With rev-vdW-DF2, we obtain for the band of the Si-Cl stretch of Cl bonded to Si (one mode per cell) at the reacting site after the step SiH2Cl2(g) → SiH2Cl* + Cl* (at neighbouring atoms of two dimers in one row (bare Ge and bare Ge)) on Si(001)-(2×1):H surface (termination intact outside the sites involved) (2.4 nm² cell) (remark: the product may have lower forms) a band position (harmonic approximation) of 526 cm-1.

Calculations on the band of the antisymmetric N-H stretch of NH2 bonded to Hf (one mode per cell) at the reacting site after the step O-HfCl3* + NH3 → O-HfCl2(NH2)* + HCl (earlier: HfCl4 binds at O-H and loses Cl as HCl) on (101)-oriented alpha-cristobalite SiO$_{2}$ with 4.9 Q3 Si-OH surface sites per nm² (1.6 nm² cell) with GGA-PBEsol (remark: such values missed their lab check in r2SCAN+rVV10; the product may have lower forms) yield a band position (harmonic approximation) of 3479 cm-1.